Computed values

Within HSE06 (partly with r²SCAN force constants) + T-matrix and Boltzmann transport, a substitutional vanadium impurity at the Ga site in monoclinic gallium(III) oxide (q = +2 defects on Ga(oct) sites at 1E20/cm³, excl. free-carrier scattering, directional avg.) (remark: the same calculation in r2SCAN missed its lab check on dopants that give free carriers; the defect's scattering is probably a little low; the change in the bonds probably reaches beyond the atoms calculated; probably a little high, from the phonon mesh) is found to have a reduction in lattice thermal conductivity at 300 K of 21 % and an increase in inverse thermal conductivity at 300 K of 16 m K/kW.

Within PBEsol (partly with r²SCAN force constants) + T-matrix and Boltzmann transport, interstitial Mn in zinc-blende gallium(III) arsenide (defect charge +2, spin moment 5 μB, concentration 1·10²⁰ cm⁻³, neglecting scattering by free electrons and holes) (remark: the same calculation in r2SCAN missed its lab check on dopants that give free carriers; the defect's scattering is probably a little low; leaves out scattering by the defect's spin or reorientation) is found to have a reduction in lattice thermal conductivity at 300 K of 27 % and an increase in inverse thermal conductivity at 300 K of 10 m K/kW.

A substitutional H impurity at the N site in c-boron nitride (charge q = 0, with off-site relaxation of H, n_def = 1×10²⁰ cm⁻³) was studied in PBEsol (partly with r²SCAN force constants) + T-matrix and Boltzmann transport (remark: the same calculation in r2SCAN missed its lab check; from a small supercell, whose images affect the defect strongly; rough, as a distortion around the defect is nearly unstable), where its reduction in lattice thermal conductivity at 300 K equals 69 % and its increase in inverse thermal conductivity at 300 K equals 2.5 m K/kW.

A substitutional Pt impurity at the In site in bixbyite indium(III) oxide in Ia-3 (In site of S6 symmetry, charge state +2, 1 unpaired electrons, carrier scattering excluded, 1×10^20 cm^-3 defects) was studied in HSE06 (partly with r²SCAN force constants) + T-matrix and Boltzmann transport (remark: the same calculation in r2SCAN missed its lab check on dopants that give free carriers; the defect's scattering is probably a little low; leaves out scattering by the defect's spin or reorientation), where its reduction in lattice thermal conductivity at 300 K equals 9.6 % and its increase in inverse thermal conductivity at 300 K equals 8.3 m K/kW.

Within r²SCAN + T-matrix and Boltzmann transport, a substitutional Ag impurity at the Zn site in ZnInGaO4 (indium gallium zinc oxide) in R3m (ordered approximant, 1e20 defects/cc, each with charge +1, excl. free-carrier scattering, directional avg.) (remark: this method missed its lab check on dopants that give free carriers; the defect's scattering is probably a little low; the real, disordered material conducts heat much less well; probably a little high, from the phonon mesh) is found to have a reduction in lattice thermal conductivity at 300 K of 24 % and an increase in inverse thermal conductivity at 300 K of 13 m K/kW.

A substitutional Na impurity at the Ga site in zinc-blende gallium antimonide in F-43m (q = -2, Na relaxed into a vacancy–Na_i-like complex, phonon–electron scattering omitted, n_def = 1 × 10^20 cm^-3) was studied in r²SCAN + T-matrix and Boltzmann transport (remark: this method missed its lab check on dopants that give free carriers; the defect's scattering is probably a little low), where its reduction in lattice thermal conductivity at 300 K equals 68 % and its increase in inverse thermal conductivity at 300 K equals 59 m K/kW.